At the rVV10 level, Ca2Rh3Mg (R-3m) shows a ΔE_f of -0.46 eV/atom.
According to DFT (r2SCAN), tetragonal Ru2LaMgGe2 (P4mm) has a DOS within ~0.2 eV of E_F of 0.371 states/eV per atom, an orientationally averaged unscreened plasma frequency of 2.871 eV, an unscreened plasma energy in the basal plane of 3.032 eV, an ω_p ∥ c of 2.520 eV, a direction-averaged ρλ of 25.96 10⁻¹⁶ Ω m² and a basal-plane ρλ of 22.67 10⁻¹⁶ Ω m².
At the DFT (PBEsol) level, orthorhombic PdRb2OSe (Imm2) (shear strain of +3.6% between the [010] and [001] directions) shows a strain energy of 0.580 meV atom⁻¹ and a shear stress τ of 0.222 GPa.
According to DFT (r2SCAN), ZnSiO3 (C2/m) has a mean distance d_avg of the 6 nearest atoms from the Si site of 1.817 angstrom.